Calculated properties

compound  space group  case  functional  E_vac − E_F [eV]
Ba3Sr  C2/m  (100) surface, 15.3 Å film  SCAN+rVV10  2.39
(110)-oriented ZrSc3 surface  P4/mmm, tetragonal  film thickness 6.8 Å  DFT-PBEsol  3.21
Mg3La4Y  P4/mmm  (110) surface, 8.2 Å film  DFT-r2SCAN  3.08
Ba2SrZn2Ga2  R-3m  (11-20) surface, 6.7 Å film  DFT-PBEsol  2.89